* an isolated pair of neutral Li and Ga atoms, lowest electronic state found, head-on collision, by centre-of-mass energy: scalar-relativistic r2SCAN (remark: not checked against measurements) r_min at 1000 eV 0.2687 Å, r_min at 3000 eV 0.1596 Å
* the first intermediate in the aqueous cleavage of the Si-N bond of Si(CH3)2(NH2)-NHSiH3 (a cluster model of SiCN) by HF, 3 further explicit waters, etchant at 1 mol/L, associative path; at this point: adduct: B3LYP-D4/C-PCM Si–N(leaving group) distance 1.767 Å, internuclear separation R(Si–F) of the new bond 1.774 Å, ∠(new bond, bond to LG) 88 °
* gaseous AlMe3(NCMe)⁺, doublet, cation of: (acetonitrile)trimethylaluminium: ωB97X-D3(BJ) shortest distance from the central aluminum atom to a ligand carbon atom 1.931 Å, longest center-to-ligand Al–C distance 2.330 Å, Al–N distance 1.974 Å, smallest angle between two Al–C bonds at the same Al atom 100 °, widest C–Al–C angle 137 °, smallest C–Al–N bond angle 97 °
* gaseous SH(OiPr), name: hydrido(isopropoxo)sulfur: B2GP-PLYP-D3(BJ)//ωB97X-D3(BJ) (remark: not checked against measurements) vertical ionization energy 9.23 eV, adiabatic electron affinity (EA_a) 0.31 eV, VDE (anion) 2.52 eV
* the gas-phase reaction MnCp(CO)2(N2) → MnCp(CO)(N2) + CO: a collision-limit estimate on ωB97M-V//PBE0-D3(BJ) (remark: not checked against measurements; unsure, as CCSD(T) disagrees) log10 of the upper limit to the high-pressure-limit rate constant (s⁻¹) at 200 °C 2.1, log10 of the upper limit to the high-pressure-limit rate constant (s⁻¹) at 300 °C 5.1, log10 of the upper limit to the high-pressure-limit rate constant (s⁻¹) at 400 °C 7.1
* the gas-phase dissociation TiCl(OH) → Ti(OH) + Cl: B2GP-PLYP-D3(BJ)//ωB97X-D3(BJ) (remark: not checked against measurements; a ground state's spin is unsure) dissociation energy at 0 K 5.27 eV
* gallium(III) arsenide, H on the As site, net charge -2, off-centre H in the optimised geometry, akin to an interstitial with an adjacent vacancy: HSE06 (partly with r2SCAN force constants) + T-matrix (remark: not checked against measurements; the defect's scattering is probably a little low; a weak resonance can come from the cell's size; from a small supercell, whose images affect the defect strongly; rough, as an atom is too loosely held to be harmonic) resonance frequency for phonon scattering 0.60 THz
* TiI4 on Al-terminated Al3Ti(110): rev-vdW-DF2 (remark: this method missed its lab check on binding energies) harmonic ΔG_ads at 200 °C, 10 Pa -1.05 eV, harmonic ΔG_ads at 300 °C, 10 Pa -0.77 eV, harmonic ΔG_ads at 400 °C, 10 Pa -0.50 eV
* CH3 on Ru(0001) with preadsorbed ethylbenzene (1.3 molecules/nm²), 1.59 nm² cell, PhEt: ethylbenzene: optB88-vdW//rev-vdW-DF2 (remark: the same calculation in rev-vdW-DF2 missed its lab check on clean surfaces; the clean surface's cell may differ in width) ΔE_ads relative to the clean surface (positive = weaker adsorption) 0.16 eV
* gaseous Ta(NEtMe), name: (ethylmethylamido)tantalum: CCSD(T)//ωB97X-D3(BJ) (remark: not checked against measurements; a ground state's spin is unsure) adiabatic ionisation energy to the rearranged cation 6.54 eV
* one Pt atom on suspended graphene with a V2 defect whose 4 dangling-bond atoms are exchanged alternately for N and O, at the energy maximum along the penetration reaction coordinate: r2SCAN+rVV10 distance from the sheet's mid-plane 1.15 Å, q_Bader(Pt) 0.40 e, r_min(Pt–N) 2.03 Å, E_def of the sheet 1.13 eV
* hcp Ru(10-10) under a thin melt-quenched TaN layer, layer of 43 atoms per nm², mean of 2 samples, cut with its top layer 0.78 Å above the next, 92 Å² surface cell: DFT (r2SCAN) (remark: not checked against measurements; a learned potential made the layer) fraction of reflected electrons with conserved in-plane wavevector 0.45, fraction of electron reflection that is interband 0.57
* pristine W(110), reaction Mo(PhEt)2 → C16H19Mo* + H* (by C-H scission; Mo(PhEt)2 = bis(ethylbenzene)molybdenum) at a full inhibitor layer of (dimethylamino)trimethylsilane (bound by SiMe3(NMe2) → SiC5H14N* + ½ H2; 2.0 per nm²), less one molecule per cell,, 1.48 nm² supercell, gas pressure 10 Pa: transition-state theory on r2SCAN+rVV10 (remark: not checked against measurements; with estimated vibrations) Arrhenius activation energy of the surface reaction starting from the adsorbed state at 250 °C 0.08 eV, log10 A (s⁻¹), reaction from the adsorbed state, 250 °C 13.1, log10[k(250 °C)/s⁻¹] for the adsorbed precursor state reacting 12.3, log10 of the back-reaction rate constant in s⁻¹ at 250 °C 3.3
* Co segregated at the Σ5 (210)[001] symmetric tilt grain boundary in fcc Cu, replacing copper 1.1 Å from the grain-boundary plane, one solute atom for every 0.86 nm²: DFT (r2SCAN) (remark: this method missed its lab check) solute binding energy relative to a substitutional site in bulk Cu, negative if bound 0.10 eV
* HfO2:Gd,Ce (Pbcn, cation fractions 6.25% Gd and 3.12% Ce, compensating V_O on 1.56% of O sites), cell and ions relaxed to zero stress, single Hf29Gd2CeO63 SQS cell: HSE06 on r2SCAN+rVV10 geometries (remark: not checked against measurements; 4f levels left out) top of the occupied states relative to that of the polar Pca2_1 phase, anion-aligned -0.27 eV, lowest unoccupied level relative to that of the polar Pca21 phase, aligned at the anions 0.18 eV
* the reaction SiCl* → Cl* + Si* on Mo(321): harmonic transition-state theory on rev-vdW-DF2 (remark: this method missed its lab check on barriers; the saddle is mainly another motion than the bond's breaking) log10 of the forward rate constant in s⁻¹ at 200 °C 12.0, log10 of the forward rate constant in s⁻¹ at 300 °C 12.0, log10 of the forward rate constant in s⁻¹ at 400 °C 12.0, 300 °C reverse rate constant per site at unit coverages, log10(k/s⁻¹) 0.3
* otherwise H-covered GaN(0001), with one Mg atom in the nearest like top site that isn't bonded to the site, reaction NH3(g) + CH3* → NH2* + CH4(g) (exchange with a surface group; the molecule's H atom bonds to the surface group's C atom, and the rest of the molecule stays on the surface) at a surface Ga atom, H on three top atoms in four, a neighbouring Ga bears H, 1.05 nm² cell: RPBE//r2SCAN+rVV10 (remark: not checked against measurements; other bonds change too; the surface rearranged as it relaxed) energy barrier measured from the start of the path 1.43 eV, relative energy of the transition state (zero = separated reactants) 0.49 eV, activation energy of the reverse reaction starting from the adsorbed products 0.70 eV
* Ti2AlN (P63/mmc), interstitial H, other low-energy H site, coordination 3 Ti + 3 Al + 1 N, distance to nearest ideal Ti position 2.03 Å: DFT (r2SCAN) H Bader charge -0.80 e, H Bader volume 6.0 Å^3
* anatase cell of 8 TiO2 units with 2 Sc and 1 Mo occupying Ti positions, most stable configuration found, fully relaxed cell, monoclinic Cm, parent anatase axes with a ≤ b, monodomain, constant strain, T = 0 K: DFT-PBEsol (remark: the same calculation in r2SCAN+rVV10 missed its lab check; the cell is polar, so this may be a frozen ferroelectric's response) effective dielectric constant along the a axis over a ±1 MV/cm field range 81.5, change in a-axis polarization from 0 to 1 MV/cm 7.12 μC cm⁻², Wst (1 MV/cm, E ∥ a) 2.77 J/cm³
* gas-phase reaction Hf(OMe)3(OiPr) → Hf(OH)(OMe)3 + propene: ωB97M(2)//PBE0-D3(BJ) (remark: not checked against measurements) ΔH‡_298K for a single step 266.0 kJ/mol
* wurtzite ZnO alloyed with Li and In at 4.17% and 4.17% of the cation sites, respectively, stress-free, single Zn44Li2In2O48 special quasirandom structure, lowest-barrier path found without constraints for polarization reversal in 48 formula units: HSE06 on r2SCAN+rVV10 geometries (remark: not checked against measurements) activation barrier for ferroelectric switching 49.9 meV per formula unit
* HCOOH adsorbed at the fluorinated (10-10) face of wurtzite ZnO, 11.9 F per square nanometre, adsorbed without dissociation, 0.75/nm²: rev-vdW-DF2//r2SCAN+rVV10 (remark: not checked against measurements; the surface is metastable, as it has a lower form; at best metastable, as a reacted form is lower in r2SCAN+rVV10) binding energy to the surface (negative if bound) -0.94 eV
* isolated slab with 4 metal-atom layers built from bulk ferroelectric Pca21 HfO2 in the (011) orientation, P along c, 1 F⁻ adsorbed on the P+ surface and 1 F substituting for O on the P− surface per 37 Å²: one-shot HSE06 on r2SCAN+rVV10 orbitals and geometries (remark: this method missed its lab check; the k-mesh can miss a band edge) bulk-based ionization potential (IP) of the positive polar face 9.39 eV, depth of the bulk valence band maximum below the vacuum level of the negative polar face 7.50 eV
* zinc-blende ZnS (F-43m), vacancy of Zn next to a vacancy of Zn, in its lowest form at each charge: DFT (r2SCAN) (remark: the pair may not be bound; not checked against measurements) lowest principal value of the elastic dipole tensor for q = -3, EF = E_VBM (positive = expansive) -9.3 eV, elastic dipole tensor, middle principal component, q = -3, EF at VBM, positive if the defect expands the lattice -6.8 eV, highest principal component of the elastic dipole tensor, P_max (charge state -3, Fermi level at the valence band maximum, positive for expansion of the host) -5.7 eV
* amorphous InGaZnO4 (a-InGaZnO4), H atom (of a hydroxyl; nearest O at 0.985 and 1.76 Å; its O has Ga at 1.86 Å (which has 4 O), Zn at 2.04 Å (4 O), Zn at 2.48 Å (5 O)) at interstitial H (charge +1; as a hydroxyl; nearest metals Zn at 2.3 Å, Ga at 2.5 Å, Zn at 2.6 Å, Ga at 2.7 Å and Zn at 3.4 Å): HSE06 on r2SCAN geometries (remark: such values missed their lab check, which had only other elements; a learned potential made the glass) ²H quadrupole coupling constant C_Q 0.229 MHz, quadrupole asymmetry parameter η 0.06
* Zn0.67Mg0.33O in the NaCl (B1) structure with 12.5% gallium on the metal sites and compensating metal vacancies on 6.25% of them, cell and ions relaxed to zero stress, single Zn23Mg16Ga6O48 SQS cell: r2SCAN+rVV10 volume/cation 18.75 Å^3
* polar o-HfO2 with 3.12% of the cations replaced by Ba and 1.56% of the O sites left vacant as compensation, zero external stress, one special quasi-random Hf31BaO63 cell, domain-wall-free switching with interchange of the spacer and polar layers: HSE06 on r2SCAN+rVV10 geometries (remark: not checked against measurements; may be too low, as this method's own top may lie elsewhere; another path to the same state is lower) activation barrier for ferroelectric switching 56.1 meV per formula unit
* the gas-phase dissociative electron attachment e⁻ + Sn(OH)(acac) → Sn(acac)⁻ + OH, acac: acetylacetonato: PBE0-D3(BJ)//ωB97X-D3(BJ) (remark: not checked against measurements; a ground state's spin is unsure) Eth (thermochemical, 0 K) 3.38 eV
* wurtzite beryllia (P63mc), directionally averaged: HSE06 (partly with r2SCAN force constants) + Boltzmann transport (3- and 4-phonon and isotope scattering) (remark: not checked against measurements) phonon thermal conductivity at 300 K with mean free paths limited to 20 nm by boundary scattering 56.8 W/(m K), phonon thermal conductivity at 300 K with mean free paths limited to 100 nm by boundary scattering 162 W/(m K), phonon thermal conductivity at 300 K with mean free paths limited to 1000 nm by boundary scattering 313 W/(m K)
* gas-phase dissociative electron attachment e⁻ + MoOCl(OMe) → MoOCl + OCH3⁻: r2SCAN-D4//ωB97X-D3(BJ) (remark: not checked against measurements) Eth (thermochemical, 0 K) 2.61 eV
* gaseous RhCl(PF3)2: PBE0-D3(BJ) permanent dipole moment 2.61 D, HOMO eigenvalue -7.64 eV, calculated HOMO-LUMO energy gap 4.22 eV, zero-point vibrational energy 61.2 kJ/mol, standard-state entropy at 298 K 476 J/(mol K), strongest IR band position (harmonic) 950 1/cm
* S at the Σ3 (112)[1-10] symmetric tilt grain boundary in fcc Rh, interstitial, 2.83 solute atoms per nm²: LAK + Landauer transport (remark: the same calculation in r2SCAN missed its lab check on pure metals' clean boundaries; the functionals differ widely on the added resistance; may not be converged) solute contribution to the specific grain boundary resistance 0.014 fΩ m², RA product 0.362 fΩ m², average electron reflection coefficient 45.7 %, Landauer conductance per unit area 1.265 ×10¹⁵ S/m²